Simulation summary

Task: estimate the DFT (LDA) result for neutral antisite Ga on the Y sublattice in tetragonal Y2Cu4GaAl3 [#115] (30-atom cell).
Answer: electronic density of states near the Fermi level (within about 0.4 eV) 0.444 states/eV per atom

Q: What does DFT-r2SCAN give for a neutral missing Zr atom (site 2 of 3) in monoclinic Zr3Ta2Ti3Si8 [#6] (32-atom cell)?
A: The electronic density of states near the Fermi level (within about 0.4 eV) is 0.415 states/eV per atom.